First-principles data

Hg2PCl (P3m1) by LDA (VWN) (remark: doubtful) => average v_F 3.815 10⁵ m/s